compound & space group & theory & isotropic aggregate V$_S$ [km s⁻¹] & Debye temperature from elastic wave velocities [K] \\
\hline
Ga$_2$Al$_4$SbPAs$_4$ & No. 21 & GFN1-xTB (tight binding) & 2.546 & 299.0 \\
ordered Bi$_2$Se$_{0.5}$S$_{2.5}$ & No. 11 & GGA-PBEsol & 1.590 & 181.2 \\
Cd$_9$ZnHg$_2$S$_{12}$ & No. 8 & Stillinger-Weber (force field) & 2.663 & 303.5 \\